Calculations on one Ta adatom on the Mo(110) surface biaxially compressed by 1.5% with RPBE (remark: not checked against measurements) yield an adatom migration barrier for hopping in the most favourable direction of 0.496 eV.